* La2Pd2Ga (space group P4/mbm, #127): DFT-r2SCAN V/N 23.7 Å^3/atom